Within r²SCAN, trigonal platinum dibismuthide in P31m, #157 is found to have an electronic DOS in a window of about ±0.4 eV centered on the Fermi energy of 0.383 states/eV per atom.